DFT results

## ScInN2 (space group P4/mmm), +1.5% uniaxial strain along [001], other dimensions held
DFT (PBEsol) results
conduction-band effective mass: 0.11 m_e

## lead zirconate titanate 50/50 (space group P4/mmm)
RPBE results
remark: doubtful
conduction-band effective mass: 0.83 m_e

## GaInHgTe$_{4}$ (space group Ama2)
mBJ results
conduction-band effective mass: 0.19 m_e

## Nb$_{2}$ScLaO$_{8}$ (space group I$\bar{4}$), uniaxial strain ∥ [001]: +3%, transverse dimensions constant
DFT (PBEsol) results
remark: doubtful
conduction-band effective mass: 3.22 m_e

## rock-salt burnt lime (space group Fm$\bar{3}$m)
revPBE+D3(BJ) results
conduction-band effective mass: 0.57 m_e
observed: CaO (phase not stated): electron mass = 0.5 m_e (700 K, Hall mobility)

## HfCd$_{2}$O$_{4}$ (space group Pbam)
r2SCAN meta-GGA results
conduction-band effective mass: 0.27 m_e

## NaCsF$_{2}$ (space group R$\bar{3}$m), ε$_{biax}$ = +1% in the (0001) plane
DFT (PBEsol) results
conduction-band effective mass: 0.44 m_e

## ZnMgSe$_{2}$ (space group R$\bar{3}$m), uniaxial [0001] strain of -1%
DFT (PBE) results
conduction-band effective mass: 0.21 m_e